Computed values

At the r²SCAN+rVV10 level, Ac4AsTe3 (space group Cmmm) shows a ρ of 7.84 g/cc, a decomposition energy (negative if stable) of 1 meV/atom, a crystal binding energy relative to isolated atoms of 5.05 eV atom⁻¹ and a Fermi-level density of states of 0.47 per eV per atom.

According to PBEsol, Hf2MoTl (space group P4/mmm) has a ρ of 13.83 g/cc, a decomposition energy (negative if stable) of -29 meV/atom and a Fermi-level density of states of 0.60 per eV per atom.